Simulation summary

In2TlP3 (P3m1)
functional: PBEsol
remark: doubtful
C44: 24.28 GPa
isotropic Poisson ratio (VRH): 0.311
longitudinal wave speed c_L in a polycrystal: 4.186 km s⁻¹
S-wave velocity of the polycrystalline material: 2.192 km s⁻¹
Debye temperature from elastic constants: 246.5 K

CoTiCa2O6 (P4/mmm)
functional: PET-OMat-S (machine-learned potential)
C44: 91.00 GPa
isotropic Poisson ratio (VRH): 0.260
longitudinal wave speed c_L in a polycrystal: 7.963 km s⁻¹
S-wave velocity of the polycrystalline material: 4.535 km s⁻¹
Debye temperature from elastic constants: 673.6 K

Fe5Sc (P6/mmm)
functional: MACE-MPA-0 (machine-learned potential)
C44: 80.62 GPa
isotropic Poisson ratio (VRH): 0.236
longitudinal wave speed c_L in a polycrystal: 5.906 km s⁻¹
S-wave velocity of the polycrystalline material: 3.472 km s⁻¹
Debye temperature from elastic constants: 480.1 K

ZnGeN2 (R3m)
functional: PBE
C44: 66.97 GPa
isotropic Poisson ratio (VRH): 0.282
longitudinal wave speed c_L in a polycrystal: 6.497 km s⁻¹
S-wave velocity of the polycrystalline material: 3.580 km s⁻¹
Debye temperature from elastic constants: 519.1 K

In4PAs3 (I-42m)
functional: PET-OMat-S (machine-learned potential)
C44: 36.36 GPa

PdPtCo6 (P4/mmm)
functional: EAM (force field)
C44: 89.86 GPa
isotropic Poisson ratio (VRH): 0.360
longitudinal wave speed c_L in a polycrystal: 4.828 km s⁻¹
S-wave velocity of the polycrystalline material: 2.256 km s⁻¹
Debye temperature from elastic constants: 329.8 K

Hf3Zr3Al6C10 (P-3m1)
functional: PET-OMAD-S (machine-learned potential)
C44: 167.8 GPa
isotropic Poisson ratio (VRH): 0.198
longitudinal wave speed c_L in a polycrystal: 7.521 km s⁻¹
S-wave velocity of the polycrystalline material: 4.614 km s⁻¹
Debye temperature from elastic constants: 664.5 K

MoCr3O12 (R-3)
functional: PET-OMAD-S (machine-learned potential)
C44: 63.21 GPa
isotropic Poisson ratio (VRH): 0.049
longitudinal wave speed c_L in a polycrystal: 5.836 km s⁻¹
S-wave velocity of the polycrystalline material: 4.020 km s⁻¹
Debye temperature from elastic constants: 588.2 K